First-principles data

Within B2GP-PLYP-D3(BJ)//ωB97X-D3(BJ), the gas-phase dissociative ionization e⁻ + HfCl2(NMe2) → HfCl2⁺ + NMe2 + 2 e⁻ (remark: not checked against measurements) is found to have a thermochemical threshold at 0 K of 11.68 eV. Within PBE0-D3(BJ)//ωB97X-D3(BJ), the gas-phase ion-pair formation e⁻ + FeF2(CO) → FeF2⁻ + CO⁺ + e⁻ (remark: not checked against measurements) is found to have a thermochemical threshold at 0 K of 13.10 eV. Within r2SCAN-D4//ωB97X-D3(BJ), electron-impact cracking of RhOBr gas to RhBr⁺ + O + 2e⁻ (remark: not checked against measurements) is found to have a thermochemical threshold at 0 K of 12.83 eV. Within ωB97M-V//ωB97X-D3(BJ), the gas-phase dissociative ionization e⁻ + Ga(SiMe3)Cl2 → GaCl2⁺ + SiMe3 + 2 e⁻ (remark: not checked against measurements) is found to have a thermochemical threshold at 0 K of 11.31 eV. the gas-phase dissociative ionization e⁻ + WCl5(OEt) → WCl5 + OEt⁺ (rearranged) + 2 e⁻ was studied in B2GP-PLYP-D3(BJ)//ωB97X-D3(BJ) (remark: not checked against measurements), where its thermochemical threshold at 0 K equals 9.41 eV. Within B2GP-PLYP-D3(BJ)//ωB97X-D3(BJ), the gas-phase dissociative ionization e⁻ + BrF5 → BrF4 + F⁺ + 2 e⁻ (remark: not checked against measurements) is found to have a thermochemical threshold at 0 K of 19.67 eV. Within r2SCAN-D4//ωB97X-D3(BJ), the gas-phase dissociative ionization e⁻ + Si(OMe)4 → Si(OMe)3 + OCH3⁺ (rearranged) + 2 e⁻ (remark: not checked against measurements) is found to have a thermochemical threshold at 0 K of 12.40 eV. Within ωB97M-V//ωB97X-D3(BJ), electron-impact ion-pair formation from gas-phase AlHCl giving AlCl⁺ and H⁻ (remark: not checked against measurements) is found to have a thermochemical threshold at 0 K of 9.86 eV. the gas-phase ion-pair formation e⁻ + Mo(C2H4)(CO)2 → Mo(CO)2⁻ + C2H4⁺ + e⁻ was studied in r2SCAN-D4//ωB97X-D3(BJ) (remark: not checked against measurements), where its thermochemical threshold at 0 K equals 10.77 eV. the gas-phase DEA channel W(NH2)3 + e⁻ → W(NH2)2⁻ + NH2 was studied in r2SCAN-D4//ωB97X-D3(BJ) (remark: not checked against measurements), where its thermochemical threshold at 0 K equals 3.57 eV. Within r2SCAN-D4//ωB97X-D3(BJ), the gas-phase dissociative electron attachment e⁻ + Si(NMe2)2(OMe) → Si(NMe2)(OMe) + NMe2⁻ (remark: not checked against measurements) is found to have a thermochemical threshold at 0 K of 1.51 eV. the gas-phase dissociative electron attachment e⁻ + C2F5CN → CF2CN + CF3⁻ (parent molecule: pentafluoropropionitrile) was studied in CCSD(T)//ωB97X-D3(BJ) (remark: not checked against measurements), where its thermochemical threshold at 0 K equals 2.05 eV. Within CCSD(T)//ωB97X-D3(BJ), the appearance of C⁺ from gaseous HNC under electron impact (co-products: NH + 2 e⁻) (parent molecule: hydrogen isocyanide) is found to have a thermochemical threshold at 0 K of 20.18 eV. Within B2GP-PLYP-D3(BJ)//ωB97X-D3(BJ), the gas-phase ion-pair formation e⁻ + SiH2=NH → SiHNH⁺ (rearranged) + H⁻ + e⁻ (parent molecule: silanimine) (remark: not checked against measurements) is found to have a thermochemical threshold at 0 K of 8.86 eV. the gas-phase DEA process e⁻ + Co(SiCl3) → Co + SiCl3⁻ was studied in B2GP-PLYP-D3(BJ)//ωB97X-D3(BJ) (remark: not checked against measurements), where its thermochemical threshold at 0 K equals -0.15 eV. the gas-phase dissociative ionization e⁻ + AlH(NMe2) → AlH + NMe2⁺ + 2 e⁻ was studied in r2SCAN-D4//ωB97X-D3(BJ) (remark: not checked against measurements; a ground state's spin is unsure; the ion is taken intact, though it has a lower isomer), where its thermochemical threshold at 0 K equals 11.23 eV. Within r2SCAN-D4//ωB97X-D3(BJ), dissociative electron ionisation of an isolated TiCl3(NCO) molecule into TiCl3⁺, neutral NCO and 2 outgoing electrons (remark: not checked against measurements) is found to have a thermochemical threshold at 0 K of 12.89 eV. Within B2GP-PLYP-D3(BJ)//ωB97X-D3(BJ), the gas-phase dissociative ionization e⁻ + SiMe3(OtBu) → SiMe3 + OtBu⁺ (rearranged) + 2 e⁻ (remark: not checked against measurements) is found to have a thermochemical threshold at 0 K of 10.89 eV. Within ωB97M-V//ωB97X-D3(BJ), the appearance of Cl⁺ from gaseous AlFCl under electron impact (co-products: AlF + 2 e⁻) (remark: not checked against measurements) is found to have a thermochemical threshold at 0 K of 15.70 eV. Within B2GP-PLYP-D3(BJ)//ωB97X-D3(BJ), the gas-phase dissociative electron attachment e⁻ + GaH2(SiMe3) → GaH(SiMe3) + H⁻ (remark: not checked against measurements) is found to have a thermochemical threshold at 0 K of 2.71 eV. Within r2SCAN-D4//ωB97X-D3(BJ), the gas-phase dissociative ionization e⁻ + Bi(OH)3 → Bi(OH)2 + OH⁺ + 2 e⁻ (remark: not checked against measurements) is found to have a thermochemical threshold at 0 K of 16.32 eV. Within ωB97M-V//ωB97X-D3(BJ), the gas-phase dissociative electron attachment e⁻ + SiF3(NEtMe) → SiF3 + NEtMe⁻ (remark: not checked against measurements) is found to have a thermochemical threshold at 0 K of 3.99 eV. Within CCSD(T)//ωB97X-D3(BJ), dissociative electron attachment to gas-phase RuOBr2 yielding O⁻ and RuBr2 (remark: not checked against measurements; some of this molecule's thresholds have a large triples correction; a ground state's spin is unsure; spin-contaminated) is found to have a thermochemical threshold at 0 K of 3.06 eV. Within r2SCAN-D4//ωB97X-D3(BJ), the gas-phase dissociative ionization e⁻ + SiH(OEt)3 → SiH(OEt)2⁺ + OEt + 2 e⁻ (remark: not checked against measurements; a structure keeps a stray imaginary mode) is found to have a thermochemical threshold at 0 K of 11.14 eV. Within PBE0-D3(BJ)//ωB97X-D3(BJ), AsF⁻ formation by electron attachment to gas-phase AsOF with loss of a neutral oxygen atom (remark: not checked against measurements) is found to have a thermochemical threshold at 0 K of 4.33 eV. Within PBE0-D3(BJ)//ωB97X-D3(BJ), the gas-phase ion-pair formation e⁻ + iPr-amd → (CH3)2CHNC(CH3)N⁻ + iPr⁺ + e⁻ (parent molecule: the neutral radical of the N,N'-diisopropylacetamidinato ligand) (remark: not checked against measurements) is found to have a thermochemical threshold at 0 K of 8.62 eV. the gas-phase dissociative ionization e⁻ + AlCl2(NEtMe) → AlCl(NEtMe)⁺ (rearranged) + Cl + 2 e⁻ was studied in ωB97M-V//ωB97X-D3(BJ) (remark: not checked against measurements), where its thermochemical threshold at 0 K equals 11.65 eV. the gas-phase dissociative electron attachment e⁻ + WMe → W + CH3⁻ was studied in CCSD(T)//ωB97X-D3(BJ) (remark: not checked against measurements; a ground state's spin is unsure), where its thermochemical threshold at 0 K equals 2.54 eV. electron-impact ion-pair formation from gas-phase CuO2 giving CuO⁺ and O⁻ was studied in ωB97M-V//ωB97X-D3(BJ) (remark: not checked against measurements; the double hybrid and the other functionals disagree; a ground state's spin is unsure), where its thermochemical threshold at 0 K equals 10.34 eV. Within CCSD(T)//ωB97X-D3(BJ), ZrF(OH)⁻ formation by electron attachment to gas-phase ZrF2(OH) with loss of a neutral fluorine atom (remark: not checked against measurements) is found to have a thermochemical threshold at 0 K of 6.04 eV. Within PBE0-D3(BJ)//ωB97X-D3(BJ), the gas-phase dissociative ionization e⁻ + Ta(NtBu)(OH) → Ta(OH)⁺ + NtBu + 2 e⁻ (remark: not checked against measurements; a ground state's spin is unsure) is found to have a thermochemical threshold at 0 K of 12.74 eV. Within B2GP-PLYP-D3(BJ)//ωB97X-D3(BJ), the gas-phase dissociative electron attachment e⁻ + PtMe2 → PtMe + CH3⁻ (remark: not checked against measurements; includes a large, rough spin-orbit shift) is found to have a thermochemical threshold at 0 K of 2.82 eV.